Calculated properties

low-density a-InGaZnO4 (ρ = 4.75 g/cm³), Ga atom (bonded to 5 O; 3.14 Å from the defect) at an O vacancy holding one H (charge -1; as H on metal; the missing O was bonded to 1 In, 1 Ga and 2 Zn; nearest metals Zn at 1.7 Å, Ga at 2.0 Å, Zn at 2.3 Å, In at 2.5 Å and Zn at 3.2 Å)
functional: LAK on r²SCAN geometries
remark: such values missed their lab check; a learned potential made the glass; it may ionize in a larger cell; metals trap two of the electrons, and in HSE06 such forms are almost never as stable as charge +1; the sign means little, as η is near 1
⁷¹Ga C_Q: -12.8 MHz

amorphous indium gallium oxide with an atomic In:Ga ratio of 1:1, Ga atom (bonded to 4 O; 3.85 Å from the defect) at interstitial H (charge -1; as H on metal; nearest metals Ga at 1.8 Å, In at 2.0 Å, In at 2.7 Å, In at 3.1 Å and In at 3.4 Å)
functional: LAK on r²SCAN geometries
remark: such values missed their lab check; a learned potential made the glass; usually not the lowest form at this charge; includes a lasting rearrangement of the glass
⁷¹Ga C_Q: 13.8 MHz

Ga2O3 in the amorphous phase, Ga atom (bonded to 4 O; 3.93 Å from the defect) at interstitial H (charge -1; as a hydroxyl; nearest metals Ga at 2.4 Å, Ga at 2.5 Å, Ga at 2.5 Å, Ga at 2.6 Å and Ga at 2.7 Å)
functional: HSE06 on r²SCAN geometries
remark: such values missed their lab check; a learned potential made the glass; metals trap two of the electrons, and in HSE06 such forms are almost never as stable as charge +1; includes a lasting rearrangement of the glass
⁷¹Ga C_Q: 18.1 MHz

amorphous multicomponent oxide with In, Ga and Zn cations in a mole ratio of 1:2:1, Ga atom (bonded to 5 O at 1.83 to 2.14 Å), pristine structure from quench run 4
functional: r2SCAN
remark: such values missed their lab check; a learned potential made the glass
⁷¹Ga C_Q: -25.0 MHz
η_Q: 0.86

amorphous indium gallium oxide with an atomic In:Ga ratio of 3:1, Ga atom (neighbours O at 1.82, 1.83 and 1.83 Å; H at 1.54 Å; nearest metal Ga at 2.87 Å; 1.54 Å from the defect) at an O vacancy holding two H (charge 0; as two H on metals; the missing O was bonded to 1 In and 2 Ga; nearest metals Ga at 1.9 Å, Ga at 2.0 Å, In at 2.3 Å, In at 3.2 Å and Ga at 3.2 Å)
functional: LAK on r²SCAN geometries
remark: such values missed their lab check; a learned potential made the glass
⁷¹Ga C_Q: -12.2 MHz
η_Q: 0.23

amorphous Ga-Zn oxide (Ga:Zn = 5:1), Ga atom (bonded to 4 O; 3.76 Å from the defect) at interstitial H (charge -1; as a hydroxyl; nearest metals Ga at 2.5 Å, Ga at 2.6 Å, Ga at 2.6 Å, Ga at 2.7 Å and Ga at 2.8 Å)
functional: LAK on r²SCAN geometries
remark: such values missed their lab check; a learned potential made the glass; metals trap two of the electrons, and in HSE06 such forms are almost never as stable as charge +1
⁷¹Ga C_Q: -24.7 MHz

amorphous multicomponent oxide with In, Ga and Zn cations in a mole ratio of 1:3:2, Ga atom (bonded to 4 O; 2.66 Å from the defect) at an O vacancy holding one H (charge +1; as H on metal; the missing O was bonded to 1 In, 1 Ga and 1 Zn; nearest metals Zn at 1.8 Å, In at 2.2 Å, Ga at 2.7 Å, Zn at 3.3 Å and Zn at 3.7 Å)
functional: LAK on r²SCAN geometries
remark: such values missed their lab check; a learned potential made the glass
⁷¹Ga C_Q: 18.8 MHz

amorphous multicomponent oxide with In, Ga and Zn cations in a mole ratio of 2:1:1, Ga atom (bonded to 5 O at 1.84 to 2.23 Å), pristine structure from quench run 1
functional: LAK on r²SCAN geometries
remark: such values missed their lab check; a learned potential made the glass; the sign means little, as η is near 1
⁷¹Ga C_Q: -25.9 MHz

amorphous In-Ga-Zn oxide (In:Ga:Zn = 4:2:3), Ga atom (with a share of the trapped electrons; neighbours O at 1.85, 1.96 and 1.98 Å; nearest metal Zn at 2.46 Å; 2.91 Å from the defect) at an O vacancy holding one H (charge -1; as H on metal; the missing O was bonded to 2 In and 1 Ga; nearest metals In at 1.9 Å, In at 2.1 Å, Ga at 2.9 Å, In at 3.1 Å and Ga at 3.2 Å)
functional: HSE06 on r²SCAN geometries
remark: such values missed their lab check; a learned potential made the glass; it may ionize in a larger cell; metals trap two of the electrons, and in HSE06 such forms are almost never as stable as charge +1; includes a lasting rearrangement of the glass
⁷¹Ga C_Q: 29.2 MHz
η_Q: 0.64